First-principles data

diffusion of the interstitial C along the coincidence interface of C54 TiSi2(001) with bcc Ta(110) (matched at 6:15 surface cells, rotated by 10.7°, Ta strained by 1.6% and 0.2%, with a the shortest axis and c the longest) was studied in RPBE (remark: the same calculation in r2SCAN missed its lab check; an idealized interface; the defect probably lies lower away from the interface), where its barrier height for diffusive migration along [110] equals 1.72 eV, its migration activation energy in-plane, at right angles to [110] equals 1.72 eV, its excess migration barrier over bulk for the easiest direction equals 0.88 eV and its migration barrier in the easiest direction minus the bulk's, plus the segregation energy equals -2.25 eV.
Within HSE06 ΔSCF, a Ga atom (bonded to 1 H at 1.90 Å and 4 N at 1.93 to 2.02 Å; bonded to the added H; 3.3 Å into the Al0.25Ga0.75N from the interface at the metal face (0001) of Al0.25Ga0.75N) at interstitial H (charge -1; 2.6 Å into the Al0.25Ga0.75N from the interface at the metal face (0001) of Al0.25Ga0.75N) in a stack of Si₃N₄/Al₀.₂₅Ga₀.₇₅N (polar faces) (remark: atoms' shifts narrowly missed their lab check; one small model of the interface) is found to have a Ga 2p binding energy shift with respect to the same atom without the defect of -0.69 eV.
Within r2SCAN ΔSCF on r2SCAN+rVV10 geometries, a surface O atom (bonded to Si, and to Ge of the adsorbate; 0.7 Å below the adsorbate-free surface's top heavy atom; one of 2 alike) beside the adsorbed product of the step O-H* + O-GeF3* → (O)2GeF2* + HF (earlier: GeF4 binds at O-H and loses F as HF) on amorphous SiO₂ with 4.1 OH groups/nm² (adsorbate coverage of 0.69 per nm²) (remark: its lab check passed, but had no case like this; one small patch, and a learned potential made the glass; the surface is metastable, as it has a lower form; the product may have lower forms) is found to have an O 1s core ionization energy (relative to the vacuum level of the surface with no adsorbate, calibrated using one experimental peak) of 538.57 eV, a ΔEB(O 1s) relative to the substrate line of 0.37 eV, an initial-state term of ΔEB(O 1s) relative to the substrate line of 0.37 eV and a final-state relaxation term in BE(O 1s) − BE(substrate O 1s) of 0.00 eV.
Within optB88-vdW on rev-vdW-DF2 geometries, an ordered monolayer of the carboxylic acid C12H22O2 (R-COOH → RCOO* + H*, R = undec-10-enyl, H* on a surface anion) on (1̄11) face of bare monoclinic ZrO₂ (remark: not checked against measurements; a small difference, which magnifies errors) is found to have a grafting energy per additional molecule between grafting densities of 2.25 and 4.51 nm⁻² (negative = favourable) of -2.8 eV.